Calculated properties

Within r²SCAN ΔSCF, a defect pair of a Ca substitutional on Hf and interstitial Cu (Ca_Hf–Cuᵢ) in monoclinic HfO₂ (space group P2₁/c) (charge +1, atom: O with 1 Cu at 1.82 Å, 2 Hf at 2.11 to 2.19 Å and 1 Ca at 2.32 Å, 1.8 Å from the defect) (remark: such values missed their lab check) is found to have an initial-state contribution to the O 1s core-level shift relative to the same site in the perfect crystal of 1.19 eV.
Within r²SCAN+rVV10//rev-vdW-DF2, BH₂OC(CH₃)(CHC(CH₃)(O))* → acac* + BH₂* on Ru(10-15) (acac: acetylacetonate) (remark: the same calculation in rev-vdW-DF2 missed its lab check; a lower, chelated state may have been missed) is found to have an intrinsic activation energy of the surface step, from the adsorbed reactant of 0.68 eV.
the reaction Ir(CH2CHCH2)(CO)3(g) + 17/4 O2(g) → Ir(s) + 3 CO2(g) + 3 CO(g) + 5/2 H2O(g) was studied in r²SCAN+rVV10//rev-vdW-DF2 (remark: this method missed its lab check, putting depositions too far uphill), where its ΔE_elec of reaction equals -15.82 eV, its Gibbs reaction energy at 200 °C, all gases at 1 bar each equals -17.87 eV, its Gibbs reaction energy at 300 °C, all gases at 1 bar each equals -18.28 eV and its Gibbs reaction energy at 400 °C, all gases at 1 bar each equals -18.70 eV.
An ordered monolayer of the silanetriol C8H20O3Si (O-H* + R-Si(OH)3 → O-Si(OH)2R* + H2O, R = octyl) on α-quartz SiO2(10-10) with 7.6 vicinal silanols per nm² (3.82 molecules per nm², 1 per cell) was studied in optB88-vdW on rev-vdW-DF2 geometries (remark: not checked against measurements; the silanes aren't cross-linked), where its energy of reaction per attached molecule starting from the unfunctionalised substrate and the gas (negative if downhill) equals -1.59 eV.
One I atom captured by the Al monovacancy in tetragonal TiAl₃ (space group I4/mmm) (lowest-energy Al site, I coordinated by 4 Ti and 8 Al, vacancy formation energy included, I from HI releasing H₂, Al referenced to the pure element) was studied in r²SCAN+rVV10 on rescaled r²SCAN geometries (remark: not checked against measurements), where its solution energy E_sol excluding zero-point energy equals 2.05 eV and its ΔE_sol (with r2SCAN ZPE correction) equals 2.07 eV.
Within GGA-PBEsol, the band of the symmetric N-C stretch of CH3 bonded to N (3 modes per cell) at the reacting site after the step N-H* + Hf(NMe2)4 → N-Hf(NMe2)3* + HNMe2 on AlN(10-10), with one NH2 on each top Al and one H on each top N (0.9 nm² cell) (remark: not checked against measurements; the product may have lower forms) is found to have an absolute IR intensity A per cell (E-field perpendicular to the surface) of 19 km/mol.
Within r²SCAN+rVV10, the band of the bend of OH bonded to two Al (mixed with the symmetric N-C stretch of CH3 bonded to N; rock of CH3 bonded to N; the higher in wavenumber of 2 such; one mode per cell) at the reacting site after the step O-H* + SiMe2(NMe2)2 → O-SiMe2(NMe2)* + HNMe2 on α-Al₂O₃(0001) (hydroxylated, bridging OH: 15.3 nm⁻²) (in-plane cell area of 1.4 nm²) (remark: the product may have lower forms) is found to have a proportion of the band due to the named motion of 48 %.
the reaction Si2H6* → 2 SiH3* on Si-terminated CoSi2(111) precovered with 2.7 (Cp) per nm² (in-plane cell area 1.49 nm²) was studied in r²SCAN+rVV10//rev-vdW-DF2 (remark: the same calculation in rev-vdW-DF2 missed its lab check on clean surfaces' barriers; the barrier may be far too high, as the path may not begin at the reactant's lowest pose; the layer rearranges into a higher form than its reference, and a lower one may exist; the search may have missed a lower arrangement of the layer), where its intrinsic activation energy of the surface step, from the adsorbed reactant equals 2.02 eV, its Ea,rev (from separately adsorbed products) equals 2.80 eV and its apparent activation energy relative to the gas-phase reactant equals 1.66 eV.
Within harmonic transition-state theory on rev-vdW-DF2, H–I bond scission in adsorbed HI to give adatoms on fluorine-precovered Mo(110) (10.7 F atoms/nm²) (in-plane cell area 1.12 nm²) (remark: this method missed its lab check on clean surfaces' barriers; the layer has a lower arrangement that the search missed; the layer rearranges into a higher form than its reference, and a lower one may exist; any barrier to entering the layer is left out; the saddle is mainly another motion than the bond's breaking) is found to have a log10 of the unblocked reaction probability per gas-surface encounter at 300 °C (no blocking by the layer) of 0.0.
Within r²SCAN+rVV10, the etch step F2(g) → F (on a further Si) + F (on the site's neighbour Si), with the surface's P-Si and Si-Si parted (the first reaction of F2 near the Si-Si back bond of (*Si)2(*SiF)SiF; doped with P; P in place of a subsurface Si, two bonds from the site) on Si(100)-(2×1), with one F on each dimer atom (1.18 nm² cell) (remark: for very heavy doping, and the dopant's effect is uncertain by about 0.1 eV) is found to have a change in the slab's outward dipole per simulation cell from the unreacted surface to the products before desorption of -0.11 e Å.
A defect pair of an Al substitutional on Si and an O substitutional on C (Al_Si–O_C) in 4H-SiC (4H polytype, charge 0, spin 1/2, on the hexagonal site of C and the quasi-cubic site of Si, about C1 symmetry, nucleus: C with 4 Si at 1.87 to 1.89 Å, 4.6 Å from the atom with the most spin) was studied in PBEsol on HSE06 geometries, where its A_iso(¹³C) equals 19.8 MHz, its dipolar ¹³C hyperfine coupling constant T (A∥ = a_iso + 2T) equals 1.59 MHz and its spin-up minus spin-down electron count in the atom's Voronoi cell equals 0.018 electrons.
the GeF₃-OSi(OH)₃ + HF₂⁻ reaction in water (Ge–O bond breaking, Ge silicate cluster model) (plus 3 explicit H2O, etchant conc. 1 M, proceeding associatively) was studied in ωB97M-V/SMD//B3LYP-D4 (remark: this method missed its lab check), where its free energy of the product complex with respect to the isolated reactants at 25 °C equals -100.3 kJ/mol.